First-principles data

We ran r²SCAN on RaMnWO6 (P312) (under 6 GPa) and found that its volume is 14.2 Å³/atom.

When HfMnIr2 (Fm-3m) is calculated with CHGNet 0.3.0 (machine-learned potential), the volume is 15.8 Å³/atom.